| Crystal | Space group | System | Functional | Remark | Result |
|---|---|---|---|---|---|
| GaRhMg2 | P63/mmc | - | MS-B86bl | - | density of states within about 0.4 eV of the Fermi energy 0.515 states/eV per atom |
| SiGeC2 | Cm | - | GFN1-xTB (tight binding) | doubtful: it includes the strain energy of another functional's geometry | mixing enthalpy with respect to P63mc SiC and P63mc GeC -87.57 meV per atom |
| LaPd5Ag2 | I4/mmm | (100) surface, 6.2 Å film | MACE-MPA-0 (machine-learned potential) | - | surface formation energy 1.12 J/m2 |
| Sb2S3 | - | neutral S vacancy (3-fold site) in a sheet, 30-atom cell, Sb-rich | DFT (PBEsol) | - | energy of formation 1.01 eV |
| digallium pentatelluride | I4/m | ruthenium on the gallium site, site fraction 1/8 | DFT (PBEsol) | doubtful: this method may have relaxed the cell to another structure than the given one | ΔE_sub 2.06 eV |
| Cd3MgS3Se | Cm | neutral vacant cadmium site (next to 2 S and 2 Se), supercell size: 48 atoms | DFT (PBEsol) | doubtful: the moment doesn't fit the electron count, so bands are partly filled on this k-mesh | total magnetic moment per cell 0.756 Bohr magnetons; maximum local spin moment 0.117 Bohr magnetons |
| CoHf4P(101) | P4/mcc | 8.1 Å slab | HSE06 hybrid DFT | doubtful: it includes the strain energy of another functional's geometry | surface formation energy 1.94 J/m2 |
| MoTi(010) | Pmmn | 11.0 Å slab | r2SCAN meta-GGA | - | nearest-neighbor distance averaged over all atoms 2.602 Å; film thickness t from the outermost nuclear positions 9.414 Å; minimum distance between any two atoms 2.399 Å |